Crystal  Space group  Method  Enthalpy of formation [eV per atom]
MnVO3  No. 161  r2SCAN  -2.40